First-principles data

1. SiH3SiH2* → SiH3* + SiH2* on the (110) face of CsCl-type RuSi, Ru/Si-terminated, with an Si precoverage of 8.2 per nm², lateral cell area: 0.97 nm²: rev-vdW-DF2 (remark: not checked against measurements; the surface itself rearranges; an adsorbed state may be short-lived; a pose with a barely broken bond is lower) reaction energy with each species adsorbed separately -0.97 eV